First-principles data

B₂AsN in R3m by DFT-HSE06 (remark: doubtful) -> calculated Eg (direct) 0.701 eV
C18H16N2O4 in P-1, at 3 GPa by EV93 -> calculated Eg (direct) 2.546 eV